Calculated properties

Tm$_2$Na$_3$SbTe$_6$ (C2/m) by r2SCAN+rVV10 → m$_e$* 0.96 m0